Simulation summary

Formula	Space group	Method	Crystal density [g/cm^3]	Mean distance to the closest neighbouring atom [angstrom]	Unit-cell parameter a [angstrom]	b-axis length [angstrom]	c lattice constant [angstrom]	Lattice parameter β (conventional cell) [°]
Pd<sub>2</sub>PtCu<sub>2</sub>	Pm	DFT (PBEsol)	13.15	2.573	4.664	2.692	10.88	98.39
LuScNb<sub>2</sub>O<sub>8</sub>	P2	DFT (r2SCAN)	6.137	1.952	4.937	5.680	5.154	92.41